Formula	Symmetry	System	Theory	Median MFP of heat-carrying phonons [nm]	Thermal-conductivity-weighted median phonon group velocity [km s⁻¹]	Median relaxation time of heat-carrying phonons [ps]
monoclinic Y₂NiRhO₆	P2₁/c	at a temperature of 600 K	r2SCAN+U	15	3.1	3.7
clinopyroxene CaNiGe₂O₆	-	at a temperature of 600 K	r2SCAN+U	11	3.2	3.4
orthorhombic MgB₂C₂	Pnnm	at a temperature of 300 K	r²SCAN	22	7.8	3.5
BaY2Te4	Pnma	at 600 K	r2SCAN+rVV10	11	1.7	6.5
HfZrO4	Cmmm	at 300 K	r²SCAN	36	3.5	9.6
orthorhombic BaLaCuS₃	Pnma	at a temperature of 300 K	r²SCAN	26	2.4	9.8
orthorhombic CuMnHfSe₄	Imma	at a temperature of 300 K	r²SCAN	68	1.9	27
Ba2AgAlS4	P21/c	at 300 K	r2SCAN+rVV10	20	2.1	7.7
monoclinic aluminium monoselenide (AlSe)	C2/m	at a temperature of 300 K	r2SCAN+rVV10	43	2.0	18
Y2Cu2O5	C2/m	at 300 K	r²SCAN	14	3.5	3.3
orthorhombic MgSn₂O₅	Cmcm	at a temperature of 600 K	r²SCAN	33	3.3	8.3
hexagonal Cu₆GeMoS₈	P6₃mc	at a temperature of 600 K	r²SCAN	59	2.2	26
monoclinic manganese(IV) selenite (Mn(SeO₃)₂)	P2₁/c	at a temperature of 300 K	r2SCAN+U	73	2.9	23
orthorhombic cobalt sesquioxide (Co₂O₃)	Pbca	at a temperature of 300 K	r2SCAN+U	130	4.9	25
monoclinic AgIrCl₆	C2	at a temperature of 300 K	r2SCAN+rVV10	14	1.4	8.8
Ti2VO4	Fdd2	at 300 K	r2SCAN+U	40	4.0	8.8